Calculated properties

Mn2CoZn (space group P42/mnm) by r2SCAN -> energy of formation -0.09 eV per atom
AlTiTaN4 (space group I212121) by r2SCAN -> density 6.77 g/cm³, energy above competing phases 80 meV/atom, cohesive energy 6.50 eV/atom